Computed values

DFT (PBE) run on trigonal NaS (disodium disulfide) in P31m, trigonal, v(S)^× (site 2 of 2), calculated in a cell of 36 atoms finished: mean outward shift of the defect site's first shell of neighbours = -0.168 Å, largest shift of a host atom = 0.355 Å
DFT (LDA) run on monoclinic ZrVS4 in Pc, monoclinic finished: largest spin moment on one atom = 1.132 μB
DFT (PBEsol) run on orthorhombic CdHgZnTe3 in Imm2, orthorhombic finished: theoretical smallest direct gap = 0.197 eV
DFT (PBEsol) run on half-Heusler MnNiAs finished: net magnetic moment = 1.3 μB per atom
DFT (LDA) run on rocksalt indium mononitride(001) slab in Fm-3m, cubic, film thickness 11.8 Å (remark: doubtful) finished: density of states within about 0.2 eV of the Fermi level = 0.111 states/eV per atom
DFT (r2SCAN) run on monoclinic ordered CsK0.5Rb0.5S3(010) slab in Cm, monoclinic, film thickness 15.3 Å finished: ionization potential = 4.6 eV
PET-OMat-S (machine-learned potential) run on tetragonal Mn2Fe2Ni3Pt9 in I4/mmm, tetragonal finished: bulk modulus = 159 GPa
r2SCAN+D3(BJ)-ATM run on monoclinic ordered In0.6Al0.2Ga0.2As in Cm, monoclinic (remark: doubtful: it includes the strain energy of another functional's geometry) finished: formation energy = -0.4 eV per atom
DFT (LDA) run on TaNbWVO8 in Pm finished: density = 8.168 g/cm³, mean distance to the nearest neighbour = 1.943 Å, lattice constant a = 4.790 Å, lattice constant b = 2.820 Å, lattice constant c = 9.583 Å, β of the conventional cell = 90.33 °
DFT (PBEsol) run on vacancy-ordered double perovskite caesium hexachloromolybdate(IV), v(Mo)^×, calculated in a cell of 36 atoms finished: density of states within about 0.4 eV of the Fermi level = 0.676 states/eV per atom, spin polarisation near the Fermi level = 48.20 %, net spin moment of the cell = 2.398 μB, largest spin moment on one atom = 0.732 μB
HSE06@PBE run on In2GaP3 in Imm2, (010) surface, 12.1 Å film finished: ionization potential = 5.5 eV
PW91 run on orthorhombic Cu3BrI2(100) slab in Imm2, orthorhombic, film thickness 6.3 Å finished: theoretical smallest direct gap = 1.647 eV
r2SCAN+rVV10 run on rhombohedral TaTe2 (tantalum(IV) telluride) in R-3m, rhombohedral, two-dimensional (2D) nanosheet, N = 2 layers finished: work function = 4.6 eV
DFT (LDA) run on triclinic Al13Ge2P12As3 in P1, triclinic, long dopant–dopant distance (remark: doubtful: it includes the strain energy of another functional's geometry) finished: interaction energy of the pair (negative for attraction) = -0.031 eV
DFT (PBEsol) run on 2H-aluminium nitride, v(N)^×, calculated in a cell of 48 atoms finished: mean outward shift of the defect site's first shell of neighbours = -0.018 Å, largest shift of a host atom = 0.083 Å
TPSS run on MoSSe, sheet finished: ionization potential = 5.7 eV
DFT (r2SCAN) run on orthorhombic In2GaPAs2 in Imm2, orthorhombic, Cd(In) (next to 4 As), sublattice concentration 1/10 (remark: doubtful) finished: net spin moment of the cell = 0.249 μB, largest spin moment on one atom = 0.022 μB
PET-MAD-S 1.6 (machine-learned potential) run on Al2InGaAs2Sb2 in Pmm2 finished: formation energy = -0.3 eV per atom
DFT (PBEsol) run on monoclinic TiPt7Si8 in Pm, monoclinic, v(Si)^× (site 2 of 8), calculated in a cell of 32 atoms finished: density of states within about 0.4 eV of the Fermi level = 0.359 states/eV per atom
r2SCAN+rVV10 run on orthorhombic NbW2MoSe8 in Pmm2, orthorhombic, v(W)^× (site 2 of 2), relative to the pure elements, supercell of 24 atoms finished: formation energy = 5.1 eV
DFT (PBEsol) run on Ti3Cr2N5 in C2/m, (100) surface, 12.8 Å film finished: work function = 3.7 eV
PBEsol+D3 run on β-gallium monosulfide (remark: doubtful: it includes the strain energy of another functional's geometry) finished: formation energy = -0.8 eV per atom [expt.: formation enthalpy -196 kJ/mol, or -1.02 eV/atom]
DFT (PBE) run on orthorhombic ordered W0.5Mo0.5GeSi(010) slab in Cmmm, orthorhombic, film thickness 8.1 Å finished: surface energy = 1.6 J/m²
r2SCAN+D3(BJ) run on cubic BSb (boron antimonide) in F-43m, cubic, (110)-oriented surface, film thickness 7.4 Å finished: theoretical band gap = 0.3 eV